MACE-MPA-0 (machine-learned potential) gives Hf5CN4 (R-3m, no. 166) (+3% equibiaxial strain in (0001)) an energy relative to the unstrained cell of 30.88 meV/atom and a mean in-plane stress, positive in tension of 13.43 GPa.
r2SCAN gives B2 TiZn (Pm-3m, no. 221) a volume of 15.2 Å³ per atom.
HSE06@PBE gives Cs4CdPb3Br12 (Im-3m, no. 229) a calculated band gap of 2.18 eV.
PBEsol predicts that Ba2HgO3 (C2/c) (remark: doubtful) has a hole mass (harmonic mean over directions) of 2.077 m_e.
PET-OMAD-S (machine-learned potential) predicts that AuCu2Sn (Pmmn) has a volume of 15.4 Å³ per atom.
PW91 predicts that Co2InBi (P21) (at 4 GPa) has a calculated band gap of 0.00 eV.
PET-OMAD-S (machine-learned potential) predicts that ordered Ta0.25Nb0.75P (C2, no. 5) has a bulk modulus of 183 GPa.
PBE gives Ni2RuCuAl2 (P-4m2, no. 115) (5 GPa) a volume of 14.7 Å³ per atom.
PBE gives Li2Co12As3P4 (P-6, no. 174) a largest spin moment on one atom of 0.750 μB.
PBE0@PBE predicts that a two-dimensional crystal of ordered AlSe0.5S0.5 (remark: doubtful) has an electron affinity of 3.44 eV.
optB88-vdW predicts that AlN (P-6m2) has a lowest optical phonon at the zone centre (negative if imaginary) of -209.6 cm⁻¹.
PET-OMAD-S (machine-learned potential) predicts that Ga4Al4P7As (P3m1) (+0.5% uniaxial strain along [0001]) has a volume of 20.7 Å³ per atom.
PBE gives Hf2Ti5N7 (Immm, no. 71) (-3.6% equibiaxial strain in (001)) a calculated band gap of 0.00 eV.
WC gives LaCu2Si2 (I4/mmm, no. 139) (remark: doubtful: it includes the strain energy of another functional's geometry) an energy of formation of -0.60 eV per atom.
r2SCAN gives BaPbSn2O6 (P4/mmm, no. 123) (+1.6% strain applied along the [110] axis) a calculated smallest direct gap of 2.462 eV.
PBEsol predicts that ordered In0.75Al0.25P0.5As0.5 (Cm, no. 8) (under biaxial strain of +2% in the (001) plane, other dimensions fixed) has a hole mass (harmonic mean over directions) of 0.080 m_e, an energy relative to the unstrained cell of 9.063 meV/atom and a mean in-plane stress, positive in tension of 2.767 GPa.